At the r²SCAN level, KYHP$_{3}$O$_{10}$ (P$\bar{1}$) shows a static dielectric constant κ of 7.0.

According to r²SCAN, BeZnSi$_{2}$P$_{4}$ (I$\bar{4}$) has a static dielectric constant κ of 10.6.

According to r²SCAN, MgZn$_{7}$Se$_{8}$ (F$\bar{4}$3m) has a static dielectric constant κ of 9.1.

According to r²SCAN and HSE06, Ba$_{5}$Os$_{3}$O$_{15}$Cl (P6$_{3}$cm) has a static dielectric constant κ of 10.5.

At the r²SCAN+U and HSE06 level, Ca$_{3}$MnN$_{3}$ (P6$_{3}$/m) shows a static dielectric constant κ of 15.2.

According to r²SCAN, Li3BN2 (P42/mnm) has a static dielectric constant κ of 16.3.

At the r²SCAN level, Ge$_{3}$As$_{4}$ (P$\bar{4}$3m) shows a static dielectric constant κ of 17.9.

According to r²SCAN+U and HSE06, ordered inverse spinel manganese orthotitanate has a static dielectric constant κ of 19.1.

At the r²SCAN and r²SCAN+rVV10 level, InAl$_{3}$Sb$_{4}$ (P$\bar{4}$3m) shows a static dielectric constant κ of 12.5.

According to r²SCAN+U and HSE06, nickel(II) antimonate (P4$_{2}$/mnm) has a static dielectric constant κ of 9.9.

At the r²SCAN and r²SCAN+rVV10 level, Na(H$_{3}$PO$_{4}$)(HSO$_{4}$) (P2$_{1}$) shows a static dielectric constant κ of 5.0.

At the r²SCAN and r²SCAN+rVV10 level, YAlSe$_{3}$ (Ama2) shows a static dielectric constant κ of 9.0.